K3SbTe3 [No. 160] by r2SCAN+rVV10 -> magnetization M 0.00 μB per atom
sodium barium osmium hydride (NaBaOsH7) [No. 1] by r²SCAN -> magnetization M 0.00 μB per atom